Simulation summary

Compound & Functional & Remark & Decadic logarithm of the forward rate coefficient in s⁻¹ at 200 °C & Decadic logarithm of the forward rate coefficient in s⁻¹ at 300 °C & Decadic logarithm of the forward rate coefficient in s⁻¹ at 400 °C & log10 of the site-normalized backward rate constant in s⁻¹ at unit coverages, 300 °C \\
\hline
the reaction CHNH2* → NH2* + CH* on Cu(111) & harmonic transition-state theory on r2SCAN+rVV10//rev-vdW-DF2 & the same calculation in rev-vdW-DF2 missed its lab check on barriers & -0.1 & 2.0 & 3.5 & 4.2 \\